Calculated properties

| formula | symmetry | case | theory | result |
|---|---|---|---|---|
| Sr2CuSi | R3m | (11-20) surface, 6.2 Å film | PBEsol | electronic density of states near the Fermi level (within about 0.2 eV) 0.581 states/eV per atom |
| Co3NiPt4 | P1 | - | SevenNet-l3i5 (machine-learned potential) | Hill-averaged shear modulus G$_H$ 63.27 GPa; polycrystalline Young's modulus (Hill) 174.4 GPa; highest Γ-point phonon frequency of the simulation cell 279.1 1/cm; isotropic Poisson ratio (VRH) 0.378; v$_L$ (polycrystal) 4.531 km s⁻¹; polycrystalline shear wave velocity 2.005 km s⁻¹ |
| GaZnMn$_2$ | P4/mmm, #123 | Sn substitutional on Ga (Sn$_{\mathrm{Ga}}$), site fraction 1/8 | PBEsol | ΔE$_{sub}$ 0.69 eV |
| tantalum diboride (TaB$_2$) | I4$_1$/amd, #141 | (100) slab, t$_{film}$ = 6.4 Å | PBEsol | electronic density of states near the Fermi level (within about 0.2 eV) 0.225 states/eV per atom |
| RhV | P4/mmm, #123 | (101) slab, t$_{film}$ = 8.7 Å | HSE06 | work function 4.73 eV |
| Sn$_6$V$_6$Hf | P6/mmm, #191 | (10$\bar{1}$1) slab, t$_{film}$ = 4.1 Å | optB88-vdW | work function 4.50 eV |
| HgK$_2$Te$_2$ | C2/m, #12 | (010) slab, t$_{film}$ = 10.6 Å | LDA | EA 3.35 eV |
| Rh3Co7 | Amm2 | (110) surface, 7.8 Å film | HSE06 | net magnetization 1.68 Bohr magnetons per atom |
| NiCo$_2$Rh | P4mm, #99 | - | SevenNet-l3i5 (machine-learned potential) | formation energy per atom 0.02 eV/atom |
| Pt$_3$Ti | I4/mmm, #139 | - | LDA | electronic density of states near the Fermi level (within about 0.2 eV) 0.627 states/eV per atom; mean Fermi velocity ⟨v$_F$⟩ 3.339 10⁵ m/s |
| Ti$_2$Nb$_4$TaC$_7$ | R$\bar{3}$m, #166 | - | r2SCAN | electronic density of states near the Fermi level (within about 0.4 eV) 0.308 states/eV per atom |
| Mo$_3$TiSe$_3$Te$_5$ | P1, #1 | - | vdW-DF-cx | electronic density of states near the Fermi level (within about 0.4 eV) 0.464 states/eV per atom |